| Crystal | Symmetry | System | Functional | Remark | Result |
|---|---|---|---|---|---|
| tetragonal Cl4 Cs2 O2 Os1 | I4/mmm, #139 | - | MACE-MPA-0 (machine-learned potential) | - | heat of formation -1.49 eV per atom |
| MgNiSi | P4/nmm | (100) surface, 9.6 Å film | WC | - | WF 4.14 eV |
| tetragonal Co5 Ga4 Mn1(110) surface | P4/mmm, #123 | 4.0 Å thin film | MACE-MPA-0 (machine-learned potential) | - | specific surface energy 1.60 J/m2 |
| CuAu-type NbIr | - | Re dopant on an Ir site, 1-in-16 replacement | HSE06 | - | electronic DOS in a window of about ±0.4 eV centered on the Fermi energy 0.692 states/eV per atom |
| monoclinic Al11 Ru1 Y1 | C2/m, #12 | Sr dopant on an Y site, 1-in-4 replacement | r2SCAN | - | electronic DOS in a window of about ±0.4 eV centered on the Fermi energy 0.376 states/eV per atom |
| tetragonal Ag2 Au9 Mn1 | P4/mmm, #123 | neutral Mn antisite on the Au site (site 3 of 4), vs. pure elements, 24 atoms/cell | PBEsol | not the ground state | formation energy 0.16 eV |
| cubic Ba2 Li1 O6 Ru1 | Fm-3m, #225 | - | PBEsol | - | electronic DOS in a window of about ±0.2 eV centered on the Fermi energy 0.513 states/eV per atom; spin polarization near E_F 12.58 %; largest atomic spin magnetic moment 0.122 Bohr magnetons |
| hexagonal Cu3 Ir1 Rh3 | P63/m, #176 | neutral Ir vacancy, 28-site supercell | mBEEF | - | electronic DOS in a window of about ±0.4 eV centered on the Fermi energy 0.995 states/eV per atom |
| trigonal Ca3 Ga3 Ge2 Pd1 | P31m, #157 | - | PBEsol | - | electronic DOS in a window of about ±0.4 eV centered on the Fermi energy 0.353 states/eV per atom |
| rhombohedral La2 O6 Ru1 Sr1 | R-3, #148 | - | evGW0@r2SCAN | - | calculated HOMO-LUMO energy gap ΔE_HL 1.606 eV |
| tetragonal Hg1 Mg1 S2 | I-42d, #122 | As dopant on a S site, 1-in-16 replacement | HSE06 | - | calculated HOMO-LUMO energy gap ΔE_HL 0.000 eV |
| rhombohedral Ag6 Al1(0001) surface | R-3, #148 | 9.3 Å thin film | PET-OMat-S (machine-learned potential) | - | specific surface energy 0.79 J/m2 |
| monoclinic Mo3 Ti4 | C2/m, #12 | - | PBEsol | - | lowest ω_opt(Γ) (< 0 if imaginary) 152.8 cm⁻¹ |
| rhombohedral As1 Au3 K1 Na2 P1 | R3m, #160 | - | r2SCAN | - | shear modulus (VRH average) 13.59 GPa; E_Hill 36.04 GPa; mixing energy relative to KNa2Au3As2 and KNa2Au3P2 in the R-3m structure 0.218 meV/atom; Poisson's ratio (Hill) 0.326; longitudinal sound velocity v_l (polycrystalline) 2.778 km/s; shear sound speed (polycrystalline) 1.413 km/s |
| monoclinic Pb3 S1 Se1 Te1(110) surface | C2/m, #12 | 12.4 Å thin film | HSE06 | - | electron affinity χ 3.47 eV |
| monoclinic S1 Sc4 Se5 | C2/m, #12 | neutral Sc vacancy (next to 1 S and 5 Se), vs. pure elements, 30 atoms/cell | PBEsol | - | formation energy 5.52 eV |
| cubic Br6 Cs2 Tc1(111) surface | Fm-3m, #225 | 12.1 Å thin film | mBEEF | - | specific surface energy 0.10 J/m2 |
| CoOsF6 | R-3 | - | PBEsol | - | magnetization M 0.62 μB/atom |
| orthorhombic Al1 Ga1 In1 Sb3(010) surface | Amm2, #38 | 8.7 Å thin film | TM | - | electronic DOS in a window of about ±0.2 eV centered on the Fermi energy 0.328 states/eV per atom |
| W4Se5Te3 | Cm | - | SCAN | doubtful: it includes the strain energy of another functional's geometry | heat of formation -0.31 eV per atom |
| Y2RhGa3 | P63/mmc | (10-10) surface, 4.7 Å film | vdW-DF-C09 | - | WF 2.58 eV |
| La3Pt2NiZnSn2 | Amm2 | (010) surface, 12.9 Å film | r2SCAN | doubtful: the average over energy may be far from the value at the Fermi level itself, and can even change the other way | electronic DOS in a window of about ±0.2 eV centered on the Fermi energy 0.627 states/eV per atom |
| MnFeHfSi2 | I-4m2 | - | PBEsol | - | magnetization M 0.59 μB/atom |
| Ta2NbNi3Al6 | Cm | neutral Nb-on-Al antisite (site 1 of 6), 36-atom cell | HISS | - | electronic DOS in a window of about ±0.4 eV centered on the Fermi energy 0.412 states/eV per atom |